Computed values

1. cubic Y2O3 in Ia-3, vacancy of Y, charge -2, spin 1/2, on the Y site with 6 O at a mean 2.28 Å, about C1 symmetry, nucleus: Y with 6 O at 2.24 to 2.30 Å, 4.37 Å from the atom with the most spin: PBEsol on HSE06 geometries (remark: this charge is never the stable one; the isotropic part lacks core polarization) isotropic hyperfine constant a of yttrium-89 -1.05 MHz, anisotropic ⁸⁹Y hyperfine parameter b (A∥ = a + 2b) -0.60 MHz